Crystal  Symmetry  Case  Functional  Remark  Transition level above the valence band top at -2% biaxial strain in the (001) plane (+2/0) [eV]  Transition level above the valence band top at +1% strain under uniaxial stress along [100] (+2/0) [eV]
rhombohedral LaAlO3  R-3c  substitutional bismuth on the aluminum site, energetically preferred configuration in each charge state  DFT-HSE06  rough, as the host's stress is far from linear; it may have changed its form; not checked against measurements  3.131  2.922